1. orthorhombic Mo2NbW (Cmm2, #35), neutral vacancy on the molybdenum sublattice (8-fold site), 36-site supercell: r2SCAN DOS within ~0.4 eV of EF 0.596 states/eV per atom
2. trigonal C2NbSi (P3m1, #156), scandium-on-niobium substitution (site 2 of 2), sublattice concentration 1/8: r2SCAN DOS within ~0.4 eV of EF 0.297 states/eV per atom
3. rhombohedral IrMo3O8 (R-3, #148), neutral vacancy on the molybdenum sublattice, 24-site supercell: r2SCAN DOS within ~0.4 eV of EF 0.290 states/eV per atom, spin polarization near the Fermi level 62.71 %, net spin magnetization integrated over the cell 3.967 μB, largest local spin magnetic moment μ_spin 0.922 μB
4. β-MoB2 (R-3m), neutral O interstitial, 24-atom cell: PBE DOS within ~0.4 eV of EF 0.226 states/eV per atom